Y2SiSe (I41/amd), (101) surface, ending in YSe over YSi
functional: r2SCAN
surface energy: 0.96 J/m²

Ca2 Hf1 O6 Zr1 (P21/c), La_Ca
functional: r2SCAN with HSE06 band edges
remark: further charges may be stable
(0/+) level relative to the valence band maximum: 5.30 eV
(0/+) level's depth below the conduction band minimum: 0.56 eV

Ag2 Hg1 S4 Si1 (Pmn21), V_S, 2a position (0, 0.39, 0.87), optimal growth conditions for forming this defect
functional: r2SCAN with HSE06 band edges
remark: further charges may be stable
ΔH_f (E_F = E_VBM + E_g/2): 1.37 eV

zinc-blende CdSe (F-43m), neutral Se vacancy, Se-rich
functional: r2SCAN+rVV10
formation energy E_f: 3.00 eV